Calculated properties

Q: What does ωB97M-V/SMD//B3LYP-D4 with no outer waters give for aqueous [Pd(NH2OH)2(H2O)2]²⁺ (square planar, singlet, ligand bound by 2 amine N, protonated at O on N ×2; ligand, in any protonation state: hydroxylamine)?
A: The lowest Wiberg bond order from Pd to the ligand's amine N is 0.44, the highest Wiberg bond order from Pd to the ligand's amine N is 0.48, the lowest Pd–OH2 Wiberg bond index is 0.24 and the largest Pd–water Wiberg bond order is 0.26.